Simulation summary

With r²SCAN with HSE06's shift, we obtain for non-crystalline GeAsTeSe (atomic ratio Ge:As:Te:Se = 24:30:26:20) (remark: a learned potential made the glass) an index of refraction at 1550 nm of 3.655.
With r²SCAN with HSE06's shift, we obtain for non-crystalline AsSbSe (atomic ratio As:Sb:Se = 50:14:36) (remark: a learned potential made the glass) an index of refraction at 1550 nm of 3.479.